crystal & symmetry & case & functional & result \\
\hline
(100) NaAlGe surface & P4/nmm & 8.4 Å film & PBE & surface energy γ 0.55 J/m2 \\
tetradymite-type Sb2SeTe2 & R-3m & 2D slab, 3 layers & PBEsol+D3 & E_vac − E_VBM 4.56 eV \\